Ir4Ru2Ni3 (C2/m, no. 12); DFT (r2SCAN); average interband contribution to Im(ε) in the 800–2500 nm range: 92